Formula  Symmetry  Theory  Electron deformation potential [eV]
rhombohedral Bi2Te2Se  R-3m  strained cells' levels (r²SCAN, without spin-orbit coupling)  5.0
tetragonal CuGaSiSe4  I-4  strained cells' levels (r²SCAN, without spin-orbit coupling)  5.6
monoclinic Mg2HgTe3  Cc  strained cells' levels (r²SCAN, without spin-orbit coupling)  3.9
orthorhombic CdZn4Se4S  Imm2  strained cells' levels (r²SCAN, without spin-orbit coupling)  5.8